Calculated properties

A7 elemental antimony by GGA-PBE -> ΔHf -0.01 eV/atom [expt.: Sb (amorphous, IV explosive): formation enthalpy = 2.54 kcal/mol (298 K)]
Fe₅B₂P (space group I4/mcm) by GGA-PBE -> ΔHf -0.39 eV/atom
Sr₄Ni₃O₉ (space group Imm2) by r2SCAN+U -> ΔHf -2.06 eV/atom
SrAu₅ (space group P6/mmm) by GGA-PBE -> ΔHf -0.46 eV/atom
Li₈N₂Te (space group I4₁md) by r2SCAN meta-GGA -> ΔHf -0.62 eV/atom
Li₂CrMoO₄ (space group Pmc2₁) by r2SCAN+rVV10 -> ΔHf -2.16 eV/atom
MnZrF₆ (manganese hexafluorozirconate) (space group P6₃/mmc) by r2SCAN+U -> ΔHf -3.62 eV/atom
WHg2P2S2 (space group P3m1) by r2SCAN+rVV10 -> ΔHf -0.36 eV/atom
Mn₃W₂Cl₁₂ (space group C2/m) by r2SCAN+U+rVV10 -> ΔHf -1.34 eV/atom
ZnMn₂O₄ (zinc manganese oxide) (space group I4₁/a) by GGA-PBE -> ΔHf -1.58 eV/atom [expt.: ZnMn2O4 (hetaerolite, I41/amd): formation enthalpy = -1.9796 eV/atom (298.15 K)]
Pb₂BrClF₂ (space group P2₁/m) by r2SCAN meta-GGA -> ΔHf -1.94 eV/atom
NiCoO(CN₂) (space group Pmn2₁) by r2SCAN meta-GGA -> ΔHf -0.29 eV/atom
SrNi₃O₆ (space group C2/m) by r2SCAN meta-GGA -> ΔHf -1.50 eV/atom
HfIrBe (space group Pnma) by GGA-PBE -> ΔHf -0.76 eV/atom
Na₈O(PO₄)₂ (space group R3̄) by r2SCAN meta-GGA -> ΔHf -2.12 eV/atom
BaCo₄SnO₇ (space group I4̄) by r2SCAN+U -> ΔHf -1.73 eV/atom
GdNiSn (space group Pnma) by r2SCAN meta-GGA -> ΔHf -0.65 eV/atom
Tl₂OsO₂Cl₄ (space group I4/mmm) by r2SCAN+rVV10 -> ΔHf -1.03 eV/atom
Gd₂Sc₂OsCl₄ (space group C2/c) by r2SCAN meta-GGA -> ΔHf -1.70 eV/atom
Ni2AlO2(BO3) (space group Pbam) by r2SCAN+U -> ΔHf -2.27 eV/atom
CaLuFeO4 (space group P4/nmm) by r2SCAN+U -> ΔHf -2.85 eV/atom
Ac₂CuTcO₆ (space group P2₁/c) by r2SCAN+rVV10 -> ΔHf -2.64 eV/atom
BaCaCo4O7 (space group P1) by r2SCAN+U -> ΔHf -1.83 eV/atom
HfVF₈ (space group Cccm) by r2SCAN+rVV10 -> ΔHf -3.60 eV/atom